HSE06 on r2SCAN geometries run on amorphous InGaZnO4 of low density (4.75 g/cm³), O atom (neighbours In at 2.05 Å (which has 3 O), In at 2.05 Å (5 O), In at 2.08 Å (4 O); 4.12 Å from the defect) at an O vacancy holding one H (charge 0; as H on metal; the missing O was bonded to 2 In and 1 Zn; nearest metals In at 2.1 Å, Zn at 2.5 Å, In at 2.5 Å, Zn at 2.6 Å and Zn at 3.7 Å) (remark: not checked against measurements; a learned potential made the glass; this form is never the stable one in HSE06) finished: ¹⁷O isotropic hyperfine coupling constant = -59.4 MHz, smallest-magnitude principal value of the ¹⁷O hyperfine tensor = -46.8 MHz, principal value of A(¹⁷O) with the second-largest magnitude = -47.3 MHz, largest-magnitude principal component of the oxygen-17 hyperfine interaction = -84.2 MHz
r²SCAN run on amorphous indium gallium zinc oxide with an atomic ratio of In:Ga:Zn = 1:1:2, O atom (neighbours Zn at 2.04 Å (which has 5 O), Zn at 2.06 Å (4 O), In at 2.08 Å (4 O), In at 2.33 Å (6 O); 2.31 Å from the defect) at an O vacancy with one H 4.3 Å away (charge 0; as H on metal; the missing O was bonded to 2 In and 2 Zn; the metals nearest to the vacant site are Zn at 1.9 Å, In at 2.1 Å, Zn at 2.2 Å, Zn at 2.6 Å and Zn at 3.2 Å) (remark: not checked against measurements; a learned potential made the glass; it may ionize in a larger cell; this form is never the stable one in HSE06) finished: ¹⁷O isotropic hyperfine coupling constant = -39.7 MHz, smallest-magnitude principal value of the ¹⁷O hyperfine tensor = -29.4 MHz, principal value of A(¹⁷O) with the second-largest magnitude = -29.9 MHz, largest-magnitude principal component of the oxygen-17 hyperfine interaction = -59.9 MHz